Calculated properties

1. Cu2AgSn2 in P3m1, trigonal: RPBE electronic DOS in a window of about ±0.2 eV centered on the Fermi energy 0.359 states/eV per atom
2. ZrTiSiGe in Pm, monoclinic: SCAN electronic DOS in a window of about ±0.2 eV centered on the Fermi energy 0.257 states/eV per atom
3. Pt2ReGa in Fm-3m, cubic, with the lattice vectors of Pt2MnGa: WC electronic DOS in a window of about ±0.2 eV centered on the Fermi energy 1.089 states/eV per atom, mean Fermi velocity ⟨vF⟩ 3.012 10⁵ m/s, maximum site-projected spin moment 0.000 μB
4. LaVO3 in Pm-3m, cubic: GGA-PBEsol (remark: not the ground state) electronic DOS in a window of about ±0.2 eV centered on the Fermi energy 0.554 states/eV per atom